## α-cristobalite SiO2(101) with 2.4 OSiMe3 and 2.4 OH per nm², recoil ejection of H from the surface, PKA: outermost H with 1 H–C bond to the surface, E_PKA = 5.152 eV, direction: outward normal, cell: 1.63 nm², temperature: 0 K, one trajectory
r2SCAN molecular dynamics results
local magnetic moment in the atomic spheres of the H at 1.83 fs: 0.00 μ_B
local magnetic moment in the atomic spheres of the H at 4.37 fs: 0.22 μ_B
local magnetic moment in the atomic spheres of the H at 8.33 fs: 0.33 μ_B
local magnetic moment in the atomic spheres of the H at 13.99 fs: 0.37 μ_B
local magnetic moment in the atomic spheres of the H at 20.91 fs: 0.38 μ_B